LDA gives MgMn6AlGa2As3 (space group P-6m2, #187) (remark: doubtful: it includes the strain energy of another functional's geometry) a mixing energy relative to MgMn6Ga3As3 and MgMn6Al3As3 in the P-6m2 structure of 1.292 meV atom⁻¹.